First-principles data

NaSn2 (C2/m) was studied in DFT-r2SCAN, where its ⟨q_Bader⟩(Na) equals 0.82 e and its ⟨q_Bader⟩(Sn) equals -0.41 e.
LaY3Sb4 (Cmmm) was studied in r2SCAN+rVV10, where its ⟨q_Bader⟩(La) equals 1.57 e, its ⟨q_Bader⟩(Y) equals 1.75 e and its ⟨q_Bader⟩(Sb) equals -1.70 e.